{"formula": "Zr2TiGeO8", "sg": "Pmmm", "xc": "rigid-ion Morse (force field)", "remark": "doubtful: the cell and its end members may not have kept one structure", "energy of mixing from Zr3GeO8 and Ti3GeO8 in the Pmmm structure [meV/atom]": 34.25}